Simulation summary

With DFT-HSE06, we obtain for orthorhombic HfZrZnN (Amm2, #38) (m/n superlattice, m = 1, n = 1) a calculated bandgap of 0.00 eV.
With LC-ωPBE, we obtain for full-Heusler Fe2TiGe (remark: doubtful: differences from other cells or methods may come from unequal k-meshes, smearings or other settings) a calculated bandgap of 6.20 eV.
With DFT (LDA), we obtain for NbMo2Co3 (P-6m2) a calculated bandgap of 0.00 eV.
With optB88-vdW, we obtain for hexagonal Hf2Ru2SiGe (P-6m2, #187) (m/n superlattice, m = 2, n = 2) a calculated bandgap of 0.00 eV.